Computed values

With transition-state theory on ωB97M-V//r2SCAN+rVV10, we obtain for Mo(CO)6 adsorbed on a full inhibitor layer of (dimethylamino)dimethyl(octyl)silane (bound by SiMe2(nOct)(NMe2) + H* → SiC10H23* + C2H7N; 2.8 per nm²), less one molecule per cell, on non-crystalline SiO2 with 4.1 surface OH groups per square nanometer (slab cell with a surface area of 1.45 nm²) (remark: not checked against measurements; a better pose may have been missed; one patch of a glass that a learned potential made; the reference layer relaxed to a lower form; the slab has a lower form; with estimated vibrations) an Arrhenius desorption activation energy of the intact molecule at 250 °C of 0.46 eV, a log10 of the molecular desorption rate constant in s⁻¹ at 150 °C of 10.9, a log10 of the molecular desorption rate constant in s⁻¹ at 250 °C of 12.0 and a log10 of the molecular desorption rate constant in s⁻¹ at 350 °C of 12.7.